Calculated properties

We ran transition-state theory on rev-vdW-DF2//r2SCAN+rVV10 on tris(acetylacetonato)iridium adsorbed on a full inhibitor layer of (dimethylamino)trimethylsilane (bound by SiMe3(NMe2) + H* → SiC3H9* + C2H7N; 0.7 per nm²) on methylated amorphous SiO2 (a model of SiOCH), with 2.8 Si-CH3 and 1.4 OH per nm² (1.45 nm² cell) (remark: not checked against measurements; crowded by its periodic images; one patch of a glass that a learned potential made; the slab may have a lower form; with estimated vibrations) and found that its Ea(molecular desorption, 250 °C) in the Arrhenius rate law is 0.78 eV, its log10 of the molecular desorption rate constant in s⁻¹ at 150 °C is 9.6, its log10 of the molecular desorption rate constant in s⁻¹ at 250 °C is 11.4 and its log10 of the molecular desorption rate constant in s⁻¹ at 350 °C is 12.6.